clean Ge(100)-p(2×2) with buckled dimers, surface Ge atom (bonded to 3 Ge, and to S of the adsorbate; 0.7 Å below the adsorbate-free surface's top heavy atom) beside reacted SF4 (split into F2S (on Ge) and 2 × F (on Ge)), adsorption density 0.78 nm⁻² by r2SCAN ΔSCF on r2SCAN+rVV10 geometries (remark: its lab check passed, but had no case like this; a 3p hole stands in for the 3d one; other products may be lower) -> Ge 3d5/2 binding energy (referenced to the vacuum level of the adsorbate-free surface, calibrated to one measured line) 34.44 eV, Ge 3d5/2 core-level shift with respect to the substrate line 0.64 eV, initial-state contribution to the Ge 3d5/2 core-level shift relative to the substrate peak 0.57 eV, screening component of the substrate-referenced germanium 3d5/2 binding-energy shift 0.07 eV